Computed values

Task: estimate the LAK on r2SCAN geometries result for an O atom (bonded to 1 In, 1 Ga and 2 Zn; 2.55 Å from the defect) at an O vacancy (charge +2; the missing O was bonded to 2 In, 1 Ga and 1 Zn; nearest metals Zn at 2.2 Å, In at 2.5 Å, In at 2.6 Å, Ga at 3.0 Å and Ga at 3.3 Å) in low-density non-crystalline InGaZnO₄ (mass density 5.53 g/cm³) (remark: such values missed their lab check; a learned potential made the glass; includes a lasting rearrangement of the glass).
Answer: ¹⁷O C_Q -3.18 MHz